Simulation summary

crystal & symmetry & system & method & result & lab value \\
\hline
InB$_3$O$_6$ & C2, no. 5 & - & G0W0 with spin-orbit coupling & calculated band gap 6.73 eV & - \\
Fe$_2$SiO$_4$ & Pnma, no. 62 & - & Boltzmann equation in the hybrid HSE06 & κ$_C$/(κ$_P$ + κ$_C$) at 300 K (phonon BTE, HSE06) 14.90 %; mean relative phonon linewidth at 300 K (BTE, HSE06) 3.22 % & - \\
TiOBr & Pmmn & - & rev-vdW-DF2 & density 4.43 g/cm³; energy relative to competing phases 35 meV/atom; electronic density of states at the Fermi level N(E$_F$) 0.61 per eV per atom & density 4.22 g/cm³ (293 K, pycnometry) \\
CuCdAlTe$_3$ & C222, no. 21 & - & HSE06 & calculated band gap 1.73 eV & - \\
RbCaZrF7 & Cmcm & - & r2SCAN & formation enthalpy -3.96 eV/atom & - \\
cinnabar-type HgSe & P3221 & (10-10) surface & r2SCAN+rVV10 & VBM depth below vacuum 5.68 eV & HgSe (F-43m): ionisation energy 5.8 eV (photoelectric threshold) \\
GaGeTe & R-3m & - & Boltzmann equation in r2SCAN+D4 & wave-like tunneling fraction of the lattice thermal conductivity at 300 K from the Boltzmann transport equation with r2SCAN 0.29 %; average κ$_L$ at 300 K (BTE, r2SCAN) 14.28 W/(m·K); r2SCAN+vdW average phonon linewidth-to-frequency ratio at 300 K 0.5 %; r2SCAN BTE phonon thermal conductivity κ$_{ph}$ in the direction of poorest heat conduction at 300 K 1.70 W/(m·K); ratio of the largest to the smallest principal lattice thermal conductivity at 300 K in r2SCAN with van der Waals interactions 12.1 & - \\
Cd$_2$SiO$_4$ & Pnma, no. 62 & gap: HSE06, wavelength: 420, thickness: 500 & r2SCAN with independent particles and HSE06's gap, at long wavelengths & static refractive index in the independent-particle approximation 1.706; independent-particle birefringence Δn in the long-wavelength limit 0.030 & Cd2SiO4 (Fddd): size of the birefringence 0.014 (at 589 nm) \\